Calculated properties

Bi2Cu2O2SSe in P4mm by DFT-LDA -> average volume per atom 16.2 A^3/atom
Br4Cl2In2Pd in I4/mmm, ε_[001] = -1%, uniaxial by DFT-LDA -> average volume per atom 25.1 A^3/atom